Computed values

| formula | functional | remark | result |
|---|---|---|---|
| the reaction Al(CH3)2Br* → Al(CH3)Br* + CH3* on Mo(321) | optB88-vdW//rev-vdW-DF2 | the same calculation in rev-vdW-DF2 missed its lab check; the saddle is mainly another motion than the bond's breaking; further bonds break past the saddle | forward barrier E$_{a}$,fwd, referenced to the adsorbed reactant 0.02 eV; transition-state energy relative to the gas-phase reactant -2.78 eV |
| dissociation of adsorbed Ru(C$_{2}$H$_{5}$) into adsorbed Ru(CH$_{3}$CH) and H on Ru(0001) | RPBE//rev-vdW-DF2 | - | forward barrier E$_{a}$,fwd, referenced to the adsorbed reactant 0.71 eV |